First-principles data

r2SCAN gives monoclinic europium thiosilicate in P21/m an electron DOS effective mass of 0.42 m0, an effective conduction band density of states (300 K) of 6.8e+18 cm⁻³, an energy separation to the next conduction band of the same spin of 0.71 eV, an energy separation to the opposite-spin conduction band minimum of 0.48 eV, a hole density-of-states effective mass of 15 m0 and a hole effective density of states (Nv) at room temperature of 1.5e+21 cm⁻³. r2SCAN predicts that orthorhombic CdCsF7Hf in Cmcm has a volume of 17 Å3/atom. r2SCAN gives monoclinic In2Pd8Zr in C2/m a resistivity × MFP, worst axis of 20.3 ×10⁻¹⁶ Ω m². r2SCAN gives cubic CdCeNi4 in F-43m an unscreened Drude ħω_p of 1.56 eV, a lowest volume plasmon energy Ep of 9.27 eV, a plasmonic figure of merit −ε′/ε″ at 633 nm of 0.11, a solar energy absorption of an opaque layer of 39 %, a light transmittance τv of a 10 nm layer of 19 % and a mean imaginary part of the interband dielectric function from 800 to 2500 nm of 52.